Calculated properties

D03 Fe$_{3}$Ga (space group Fm$\bar{3}$m), $\mathrm{Ge_{Ga}}$, 1/8 substitution by PBEsol -> average DOS within approximately ±0.4 eV of the Fermi level 0.966 states/eV per atom, spin polarization around the Fermi energy -22.60 %, total spin magnetic moment of the cell 46.49 μB, maximum local spin moment 2.447 μB
Hf$_{2}$TlC MAX phase, $\mathrm{Ag_{Tl}}$, 1/8 substitution by PBEsol -> average DOS within approximately ±0.4 eV of the Fermi level 0.376 states/eV per atom
orthorhombic Cs$_{4}$HBr$_{3}$ (space group Cmmm), $\mathrm{V_{Br}}^{0}$ (site 1 of 2), 32-atom supercell by SOGGA -> calculated maximum bandgap in the neighbourhood of the Fermi energy 2.201 eV, calculated gap between the highest occupied and lowest unoccupied levels 0.351 eV
(100) tetragonal La$_{2}$NBi surface (space group P4/nmm), 11.9 Å thin film by BLYP -> average DOS within approximately ±0.2 eV of the Fermi level 0.213 states/eV per atom
(001) tetragonal Ba$_{2}$TaO$_{4}$ surface (space group I4/mmm), 6.6 Å thin film by PBEsol -> calculated E$_{g}$ 0.00 eV
monoclinic V$_{2}$CdCl$_{6}$ (space group C2/m), 2D sheet, 2 layers thick by r2SCAN+rVV10 (remark: not the ground state; doubtful) -> m$_{h}$* (harmonic average over directions) 4.412 m_0
CaRhPtGa2 (space group P4/nmm), (100) surface, 8.5 Å film by vdW-DF-cx -> work function Φ 4.16 eV
(11$\bar{2}$0) layered LiRhO$_{2}$ surface, 9.1 Å thin film by MACE-MPA-0 (machine-learned potential) -> surface formation energy 1.48 J/m2
rhombohedral Sc$_{4}$Au$_{3}$In (space group R$\bar{3}$m), $\mathrm{Sc_{Au}}^{0}$ (8-fold site), 32-atom supercell, elemental reference states by r2SCAN -> formation enthalpy 2.42 eV
tetragonal CaZrCu$_{2}$ (space group P4/mmm) by r2SCAN -> unit cell dimension a 3.377 angstrom, unit-cell edge length c 6.879 angstrom
(110) triclinic CsTiSeS$_{2}$ surface (space group P$\bar{1}$), 10.3 Å thin film by LDA -> IP 4.01 eV
(100) monoclinic Nb$_{8}$V$_{2}$Mo surface (space group C2/m), 15.1 Å thin film by r2SCAN+D3(BJ) -> work function Φ 4.00 eV